Crystal & Space group & System & Theory & Maximum power factor divided by relaxation time at room temperature [×10¹⁰ W/(m K² s)] & Maximum power factor divided by relaxation time at 600 K [×10¹⁰ W/(m K² s)] & Maximum power factor divided by relaxation time at 900 K [×10¹⁰ W/(m K² s)] \\
\hline
rhombohedral GeP2Se6 & R3 & p-type conduction & HSE06+SOC & 25 & 45 & 53 \\